First-principles data

When gaseous Pt(allyl)2 (name: bis(allyl)platinum) is calculated with binary-encounter-Bethe (BEB) theory on Hartree-Fock orbitals with an ωB97M-V threshold (remark: not checked against measurements; Hartree-Fock's electronic state may differ from DFT's), the peak total electron-impact ionization cross section is 20.9 Å² and the electron energy at the peak of the ionization cross section is 74 eV. We ran binary-encounter-Bethe (BEB) theory on Hartree-Fock orbitals with an ωB97M-V threshold on gaseous SiHClBr (name: bromochlorosilyl radical) (remark: not checked against measurements) and found that its peak total electron-impact ionization cross section is 10.4 Å² and its electron energy at the peak of the ionization cross section is 64 eV. We ran binary-encounter-Bethe (BEB) theory on Hartree-Fock orbitals with an ωB97M-V threshold on gaseous BCl3(NHMe2) (name: trichloro(dimethylamine)boron) (remark: not checked against measurements) and found that its peak total electron-impact ionization cross section is 18.6 Å² and its electron energy at the peak of the ionization cross section is 74 eV. We ran binary-encounter-Bethe (BEB) theory on Hartree-Fock orbitals with an ωB97M-V threshold on gaseous SiF3(NEtMe) (name: (ethylmethylamino)trifluorosilane) (remark: not checked against measurements) and found that its peak total electron-impact ionization cross section is 14.1 Å² and its electron energy at the peak of the ionization cross section is 92 eV. We ran binary-encounter-Bethe (BEB) theory on Hartree-Fock orbitals with an ωB97M-V threshold on gaseous Ta(NtBu)F2 (name: (tert-butylimido)difluorotantalum) (remark: not checked against measurements; Hartree-Fock's electronic state may differ from DFT's) and found that its peak total electron-impact ionization cross section is 17.9 Å² and its electron energy at the peak of the ionization cross section is 83 eV. We ran binary-encounter-Bethe (BEB) theory on Hartree-Fock orbitals with an ωB97M-V threshold on gaseous ScCl3(CO) (name: carbonyltrichloroscandium) (remark: not checked against measurements; Hartree-Fock's electronic state may differ from DFT's) and found that its peak total electron-impact ionization cross section is 14.5 Å² and its electron energy at the peak of the ionization cross section is 75 eV. We ran binary-encounter-Bethe (BEB) theory on Hartree-Fock orbitals with an ωB97M-V threshold on gaseous GaCpCl2 (name: dichloro(cyclopentadienyl)gallium) (remark: not checked against measurements) and found that its peak total electron-impact ionization cross section is 18.9 Å² and its electron energy at the peak of the ionization cross section is 74 eV. When gaseous PbF2 (name: lead difluoride) is calculated with binary-encounter-Bethe (BEB) theory on Hartree-Fock orbitals with an ωB97M-V threshold (remark: not checked against measurements; too low, as an outer core shell is left out), the peak total electron-impact ionization cross section is 5.27 Å² and the electron energy at the peak of the ionization cross section is 96 eV. We ran binary-encounter-Bethe (BEB) theory on Hartree-Fock orbitals with an ωB97M-V threshold on gaseous InMe3(C2H4) (name: (ethylene)trimethylindium) (remark: not checked against measurements) and found that its peak total electron-impact ionization cross section is 18.8 Å² and its electron energy at the peak of the ionization cross section is 73 eV. When gaseous BF2Cl (name: chlorodifluoroborane) is calculated with binary-encounter-Bethe (BEB) theory on Hartree-Fock orbitals with an ωB97M-V threshold (remark: not checked against measurements), the peak total electron-impact ionization cross section is 5.94 Å² and the electron energy at the peak of the ionization cross section is 96 eV. When gaseous Rh(dmae) (name: (2-dimethylaminoethoxo)rhodium) is calculated with binary-encounter-Bethe (BEB) theory on Hartree-Fock orbitals with an ωB97M-V threshold (remark: not checked against measurements; Hartree-Fock's electronic state may differ from DFT's; a ground state's spin is unsure; spin-contaminated), the peak total electron-impact ionization cross section is 20.8 Å² and the electron energy at the peak of the ionization cross section is 80 eV. When gaseous AsH(NH2) (name: amidohydridoarsenic) is calculated with binary-encounter-Bethe (BEB) theory on Hartree-Fock orbitals with an ωB97M-V threshold (remark: not checked against measurements), the peak total electron-impact ionization cross section is 7.08 Å² and the electron energy at the peak of the ionization cross section is 64 eV. We ran binary-encounter-Bethe (BEB) theory on Hartree-Fock orbitals with an ωB97M-V threshold on gaseous ZrOCl2 (name: dichlorooxozirconium) (remark: not checked against measurements; Hartree-Fock's electronic state may differ from DFT's) and found that its peak total electron-impact ionization cross section is 11.3 Å² and its electron energy at the peak of the ionization cross section is 76 eV. When gaseous IrO2(OH) (name: hydroxodioxoiridium) is calculated with binary-encounter-Bethe (BEB) theory on Hartree-Fock orbitals with an ωB97M-V threshold (remark: not checked against measurements; its ionization threshold is unsure; Hartree-Fock's electronic state may differ from DFT's), the peak total electron-impact ionization cross section is 8.38 Å² and the electron energy at the peak of the ionization cross section is 98 eV. We ran binary-encounter-Bethe (BEB) theory on Hartree-Fock orbitals with an ωB97M-V threshold on gaseous RuH2 (name: ruthenium dihydride) (remark: not checked against measurements; Hartree-Fock's electronic state may differ from DFT's) and found that its peak total electron-impact ionization cross section is 7.13 Å² and its electron energy at the peak of the ionization cross section is 67 eV. When gaseous tBu-amd (name: the neutral radical of the N,N'-di-tert-butylacetamidinato ligand) is calculated with binary-encounter-Bethe (BEB) theory on Hartree-Fock orbitals with an ωB97M-V threshold, the peak total electron-impact ionization cross section is 28.5 Å².